At the GGA-PBEsol level, Lu<sub>2</sub>SbO<sub>2</sub> (I4/mmm) shows a calculated electronic band gap of 0.00 eV. At the HSE level, Co<sub>6</sub>NiGe<sub>2</sub>Si<sub>2</sub> (P3m1) shows a calculated electronic band gap of 0.00 eV. At the DFT-LDA level, Co4Al3Si (R3) (+3.6% shear strain between [1-100] and [0001]) shows a calculated electronic band gap of 0.00 eV. According to PBEsol+D3(BJ), Na<sub>2</sub>SrSe<sub>2</sub> (P-3m1) ((11-20) in-plane biaxial strain of +1%) has a calculated electronic band gap of 2.42 eV. At the HSE level, ordered Hg<sub>0.4</sub>Mg<sub>0.6</sub>S<sub>0.2</sub>Se<sub>0.8</sub> (R3m) (+0.8% uniaxial strain parallel to [0001]) shows a calculated electronic band gap of 1.05 eV. According to GGA-PBEsol, Ca<sub>2</sub>HgC<sub>3</sub>N<sub>6</sub> (C2/m) has a calculated electronic band gap of 1.60 eV. At the HSE06+D3(BJ) level, Nb<sub>2</sub>Sn<sub>3</sub>S<sub>10</sub> (C2/m) shows a calculated electronic band gap of 0.46 eV. At the PBEsol+SOC level, PrNi<sub>5</sub> (P6/mmm) (remark: doubtful) shows a calculated electronic band gap of 0.00 eV. Experimentally, it has a band gap of 0 eV (hexagonal, a metal, no gap).